DFT results

| crystal | symmetry | theory | theoretical E_g [eV] | measured |
|---|---|---|---|---|
| K5Sb4 | C2/m, monoclinic | r2SCAN+rVV10 | 0.00 | - |
| TlAgSe | F-43m, cubic | HSE | 0.48 | - |
| Rb2TiMo3O12 | R32, rhombohedral | r²SCAN | 2.83 | - |
| Hg3Ga2S2Br4 | P-1, triclinic | HSE | 2.98 | - |
| Sn3O4 | Aea2, orthorhombic | HSE | 2.32 | Sn3O4 (phase not stated): optical gap 2.73 eV (microwave-hydrothermal flower-like microspheres) |
| Pb4Se3Cl2 | P-3m1, trigonal | HSE | 1.33 | - |
| ThHf(CN2)N2 | P3m1, trigonal | HSE | 3.21 | - |
| Mg2GaN | P63/mmc, hexagonal | r2SCAN+rVV10 | 0.00 | - |